DFT results

Crystal & Symmetry & Case & Method & Result & experimental value \\
\hline
La3ZnSn2 & Cmcm & element: Zn & PBEsol, harmonic & lowest non-acoustic phonon frequency at Γ using the PBEsol functional (negative values denote imaginary modes) 32 cm^-1; PBEsol maximum zone-center phonon frequency without the nonanalytic term 163 cm^-1; PBEsol-calculated frequency of the lowest-lying cell-doubling phonon (negative for an unstable mode) 17 cm^-1; PBEsol frequency of the most unstable phonon mode (negative, or 0 if no mode is unstable) 0 cm^-1; maximum phonon frequency (PBEsol) 163 cm^-1; mean vibrational frequency calculated with the PBEsol functional 98 cm^-1 & - \\
AgSbSe & Pmn2$_{1}$ & - & PBEsol, harmonic & lowest non-acoustic phonon frequency at Γ using the PBEsol functional (negative values denote imaginary modes) 33 cm^-1; PBEsol maximum zone-center phonon frequency without the nonanalytic term 198 cm^-1; PBEsol-calculated frequency of the lowest-lying cell-doubling phonon (negative for an unstable mode) 11 cm^-1; PBEsol frequency of the most unstable phonon mode (negative, or 0 if no mode is unstable) 0 cm^-1; maximum phonon frequency (PBEsol) 201 cm^-1; mean vibrational frequency calculated with the PBEsol functional 109 cm^-1 & - \\
V$_{3}$Sn & Cmcm & element: Sn & PBEsol, harmonic & lowest non-acoustic phonon frequency at Γ using the PBEsol functional (negative values denote imaginary modes) -165 cm^-1; PBEsol maximum zone-center phonon frequency without the nonanalytic term 296 cm^-1; PBEsol-calculated frequency of the lowest-lying cell-doubling phonon (negative for an unstable mode) -193 cm^-1; PBEsol frequency of the most unstable phonon mode (negative, or 0 if no mode is unstable) -193 cm^-1; maximum phonon frequency (PBEsol) 296 cm^-1 & - \\
cubic BaSnO$_{3}$ & Pm-3m & - & PBEsol, harmonic & lowest non-acoustic phonon frequency at Γ using the PBEsol functional (negative values denote imaginary modes) 121 cm^-1; PBEsol maximum zone-center phonon frequency without the nonanalytic term 611 cm^-1; PBEsol-calculated frequency of the lowest-lying cell-doubling phonon (negative for an unstable mode) -51 cm^-1; PBEsol frequency of the most unstable phonon mode (negative, or 0 if no mode is unstable) -51 cm^-1; maximum phonon frequency (PBEsol) 742 cm^-1; octahedral tilt mode frequency (PBEsol, negative if imaginary) -51 cm^-1 & highest zone-centre phonon = 723 cm⁻¹ (cubic perovskite, single crystal, LO3 mode, flux-grown, far-IR spectroscopy) \\
NaCuGe & I4/mmm & - & PBEsol, harmonic & lowest non-acoustic phonon frequency at Γ using the PBEsol functional (negative values denote imaginary modes) 60 cm^-1; PBEsol maximum zone-center phonon frequency without the nonanalytic term 250 cm^-1; maximum phonon frequency (PBEsol) 274 cm^-1 & - \\
Mg$_{2}$Nb$_{2}$O$_{7}$ & C2/m & - & PBEsol, harmonic & lowest non-acoustic phonon frequency at Γ using the PBEsol functional (negative values denote imaginary modes) 37 cm^-1; PBEsol maximum zone-center phonon frequency without the nonanalytic term 909 cm^-1; PBEsol-calculated frequency of the lowest-lying cell-doubling phonon (negative for an unstable mode) 25 cm^-1; PBEsol frequency of the most unstable phonon mode (negative, or 0 if no mode is unstable) 0 cm^-1; maximum phonon frequency (PBEsol) 994 cm^-1; mean vibrational frequency calculated with the PBEsol functional 364 cm^-1 & - \\
Zr$_{4}$Pt$_{2}$N & Fd-3m & element: Pt & PBEsol, harmonic & lowest non-acoustic phonon frequency at Γ using the PBEsol functional (negative values denote imaginary modes) 43 cm^-1; PBEsol maximum zone-center phonon frequency without the nonanalytic term 482 cm^-1; PBEsol-calculated frequency of the lowest-lying cell-doubling phonon (negative for an unstable mode) 11 cm^-1; PBEsol frequency of the most unstable phonon mode (negative, or 0 if no mode is unstable) 0 cm^-1; maximum phonon frequency (PBEsol) 482 cm^-1; mean vibrational frequency calculated with the PBEsol functional 190 cm^-1 & - \\
orthorhombic LaInO3 & Pnma & element: O & PBEsol, harmonic & lowest non-acoustic phonon frequency at Γ using the PBEsol functional (negative values denote imaginary modes) 67 cm^-1; PBEsol maximum zone-center phonon frequency without the nonanalytic term 590 cm^-1; PBEsol-calculated frequency of the lowest-lying cell-doubling phonon (negative for an unstable mode) 53 cm^-1; PBEsol frequency of the most unstable phonon mode (negative, or 0 if no mode is unstable) 0 cm^-1; maximum phonon frequency (PBEsol) 595 cm^-1; mean vibrational frequency calculated with the PBEsol functional 277 cm^-1 & - \\